DFT results

According to r²SCAN, KGaTe$_2$ (space group I4/mcm) has a magnetization M of 0.00 Bohr magnetons per atom.
At the r2SCAN+rVV10 level, Sr$_4$Bi$_3$I (space group Pm$\bar{3}$m) shows a magnetization M of 0.00 Bohr magnetons per atom.
At the r2SCAN+rVV10 level, calcium plumbate (space group Pbam) shows a magnetization M of 0.00 Bohr magnetons per atom.
At the r²SCAN level, Ni$_4$Ta$_2$O$_9$ (space group P$\bar{3}$c1) shows a magnetization M of 0.00 Bohr magnetons per atom.
At the r2SCAN+rVV10 level, K$_2$MgTe$_2$ (space group Ibam) shows a magnetization M of 0.00 Bohr magnetons per atom.
At the rev-vdW-DF2 level, Sr$_2$Te$_5$F$_2$ (space group Cmcm) shows a magnetization M of 0.00 Bohr magnetons per atom.
According to r2SCAN+rVV10, barium orthotellurate (space group I4$_1$/a) has a magnetization M of 0.00 Bohr magnetons per atom.
At the r²SCAN level, ordered Sc$_{0.25}$Ga$_{0.75}$N (space group Cm) shows a magnetization M of 0.00 Bohr magnetons per atom.
According to r2SCAN+rVV10, Sc$_4$Se$_3$S$_2$ (space group R$\bar{3}$m) has a magnetization M of 0.00 Bohr magnetons per atom.
At the r²SCAN level, TiReGe (space group P$\bar{6}$2m) shows a magnetization M of 0.00 Bohr magnetons per atom.
According to r2SCAN+rVV10, MgAl$_3$SiN$_5$ (space group P2$_1$) has a magnetization M of 0.00 Bohr magnetons per atom.
According to r²SCAN, LuCuO2 (space group P63/mmc) has a magnetization M of 0.00 Bohr magnetons per atom.